Simulation summary

compound  space group  case  functional  remark  result
wurtzite AlN  P63mc  S on N's site next to Zn on Al's site, charge +1, spin 1/2, about Cs symmetry, nucleus: Al with 4 N at 1.87 to 1.91 Å, 1.91 Å from the atom with the most spin, mean of 2 alike  DD-PBE0 on HSE06 geometries  -  ²⁷Al nuclear quadrupole coupling constant (NQCC) 5.49 MHz; spin-up minus spin-down electron count in the atom's Voronoi cell -0.003 electrons
2H-stacked MoS₂ (P63/mmc) in which silicon substitutes for 2.08% of the sulfur atoms (impurity density 7.7×10²⁰ cm⁻³)  -  bulk layered crystal, periodic array of neutral dopants, at the undoped r2SCAN+rVV10 lattice, no spin-orbit coupling  HSE06 on r2SCAN+rVV10 geometries  not checked against measurements; one dopant per cell can't show mixed charge states  number of free carriers each dopant contributes to the host bands 0.00